{"formula": "tetragonal tungsten bronze Ba3Nb4O15Zr", "xc": "r²SCAN", "⟨q_Bader⟩(Ba) [e]": 1.64, "⟨q_Bader⟩(Zr) [e]": 2.69, "⟨q_Bader⟩(Nb) [e]": 2.86, "⟨q_Bader⟩(O) [e]": -1.27}
{"formula": "CsH4I3", "sg": "C2/m", "xc": "r2SCAN+rVV10", "⟨q_Bader⟩(Cs) [e]": 0.83, "⟨q_Bader⟩(H) [e]": -0.01, "⟨q_Bader⟩(I) [e]": -0.27}